We ran GGA-PBE on La2Pd2In in P4/mbm and found that its net magnetic moment μ is 0.00 μ_B/atom.
We ran r2SCAN+rVV10 on Li2UF8 in I4/m and found that its net magnetic moment μ is 0.00 μ_B/atom.
We ran r²SCAN on LiNiSi2 in Cmcm and found that its net magnetic moment μ is 0.00 μ_B/atom.
We ran GGA-PBE on TiTaGaC in Pnma and found that its net magnetic moment μ is 0.00 μ_B/atom.